DFT results

DFT (r2SCAN) run on CdZnF4 in I41/amd, #141 finished: volume per atom = 12 Å3/atom
PBE0 run on lithium magnesium borate in C2/c, #15 finished: formation energy = -2.6 eV atom⁻¹